First-principles data

The (111) surface of damiaoite (In₂Pt) (slab thickness = 7.5 Å) was studied in SevenNet-0 (machine-learned potential), where its surface formation energy equals 0.5 J/m2.

When Cu (Fm-3m) is measured, the mean surface energy is 1.67 J/m². Within r2SCAN, the (0001) surface of hcp Cu (P63/mmc) (6.2 Å film) (remark: doubtful: it includes the strain energy of another functional's geometry) is found to have a surface formation energy of 1.5 J/m2.

The (110) surface of RuRhAl₂ intermetallic (P4/mmm) (slab thickness = 6.3 Å) was studied in PBEsol, where its surface formation energy equals 2.5 J/m2.

Within PBEsol, the (010) surface of cadmium zinc selenide CdZnSe₂ (Cm) (slab thickness = 6.2 Å) is found to have a surface formation energy of 0.3 J/m2.

The (112̄0) surface of sodium bismuth fluoride (R3̄m) (slab thickness = 4.0 Å) was studied in LDA, where its surface formation energy equals 0.3 J/m2.

When CdO (Fm-3m) is measured, the mean surface energy is 0.5 J/m² (rough surface enthalpy from heat of dissolution of powder, heat of solution calorimetry). The (110) surface of cadmium(II) oxide (F4̄3m) (slab thickness = 3.5 Å) was studied in LDA, where its surface formation energy equals 0.9 J/m2.

Within LAK, the (11-20) surface of In2NP (P3m1) (5.8 Å film) (remark: doubtful: it includes the strain energy of another functional's geometry) is found to have a surface formation energy of 0.7 J/m2.

Within PET-MAD-S 1.6 (machine-learned potential), the (112̄0) surface of wurtzite mercuric selenide (slab thickness = 4.3 Å) is found to have a surface formation energy of 0.2 J/m2.

The (001) surface of ZrB12 (Fm-3m) (11.1 Å film) was studied in r2SCAN (remark: doubtful: it includes the strain energy of another functional's geometry), where its surface formation energy equals 4.0 J/m2.

Within PBE, the (101̄0) surface of NiAs-type palladium antimonide (slab thickness = 7.0 Å) is found to have a surface formation energy of 0.7 J/m2.

The (100) surface of potassium nickel selenide KNi₂Se₂ (I4/mmm) (slab thickness = 3.9 Å) was studied in r2SCAN, where its surface formation energy equals 0.3 J/m2.

Measurements on GaP (F-43m) find a surface energy of 0.94 J/m² ((110) face, fracture energy, fracture experiments). The (11-20) surface of wurtzite GaP (P63mc) (7.8 Å film) was studied in SevenNet-l3i5 (machine-learned potential), where its surface formation energy equals 0.6 J/m2.

The (112̄0) surface of CN₂Ti₂V (P3m1) (slab thickness = 7.4 Å) was studied in SevenNet-l3i5 (machine-learned potential), where its surface formation energy equals 2.5 J/m2.

The (110) surface of rock-salt lutetium monosulfide (Fm3̄m) (slab thickness = 5.6 Å) was studied in PBEsol, where its surface formation energy equals 1.2 J/m2.

Within rigid-ion Morse (force field), the (100) surface of rutile GeO2 (P42/mnm) (11.0 Å film) is found to have a surface formation energy of 2.1 J/m2.

Within PBEsol, the (001) surface of C11b niobium disilicide (slab thickness = 4.1 Å) (remark: doubtful: it includes the strain energy of another functional's geometry) is found to have a surface formation energy of 2.2 J/m2.